Q: What does r2SCAN meta-GGA give for CaAl2Sb2O7 (space group R32, #155)?
A: The magnetization M is 0.00 Bohr magnetons per atom.

Task: estimate the r²SCAN+rVV10 result for SbTe5 (space group P2/m, #10).
Answer: magnetization M 0.00 Bohr magnetons per atom

Task: estimate the r²SCANh result for wurtzite-derived orthorhombic ZnSnN2 (space group Pna2_1, #33).
Answer: magnetization M 0.00 Bohr magnetons per atom

Q: What does r2SCAN meta-GGA give for Cu16Fe8SbSi7Se32 (space group C2, #5) (remark: the magnetic order is undecided)?
A: The magnetization M is 0.02 Bohr magnetons per atom.

Q: What does r2SCAN meta-GGA give for Li6Hg2O (space group Fm-3m, #225)?
A: The magnetization M is 0.00 Bohr magnetons per atom.

Q: What does r²SCAN+rVV10 give for Cd5Te4Se (space group P3m1, #156)?
A: The magnetization M is 0.00 Bohr magnetons per atom.

Q: What does r²SCAN+rVV10 give for InGa3N4 (space group Cm, #8)?
A: The magnetization M is 0.00 Bohr magnetons per atom.

Task: estimate the r2SCAN meta-GGA result for NaSc3S4 (space group P6_3/mmc, #194).
Answer: magnetization M 0.00 Bohr magnetons per atom

Q: What does r²SCAN+rVV10 give for LiBS2 (space group I-42d)?
A: The magnetization M is 0.00 Bohr magnetons per atom.

Q: What does r²SCAN+rVV10 give for RhIr4 (space group I4/m, #87)?
A: The magnetization M is 0.00 Bohr magnetons per atom.

Task: estimate the r2SCAN meta-GGA result for Ca3AuSn3 (space group Imm2, #44).
Answer: magnetization M 0.00 Bohr magnetons per atom

Q: What does r2SCAN meta-GGA give for KTlSbF5 (space group Cmcm)?
A: The magnetization M is 0.00 Bohr magnetons per atom.

Q: What does DFT (PBEsol) give for Co5Al6 (space group Immm, #71)?
A: The magnetization M is 0.00 Bohr magnetons per atom.

Task: estimate the r2SCAN meta-GGA result for V2Rh5Ge (space group Cmmm, #65) (remark: the magnetic order is undecided).
Answer: magnetization M 0.00 Bohr magnetons per atom

Task: estimate the r²SCAN+rVV10 result for TiGeO4 (space group Cmmm, #65).
Answer: magnetization M 0.00 Bohr magnetons per atom

Q: What does r²SCAN+rVV10 give for In16Ge15RuTe48 (space group P31m, #157)?
A: The magnetization M is 0.00 Bohr magnetons per atom.